DFT results

Calculations on the 24 In atoms in low-density amorphous InGaZnO4 (4.75 g/cm³) (quenched sample no. 1, free of defects) with DFT (r2SCAN) (remark: not checked against measurements; a learned potential made the glass) yield an initial-state In 1s XPS shift (std. dev. over atoms) of 0.27 eV, a minimum initial-state In 1s binding energy shift relative to the mean of -0.42 eV and a ΔBE_max(In 1s) (initial-state approximation, referenced to the site average) of 0.53 eV.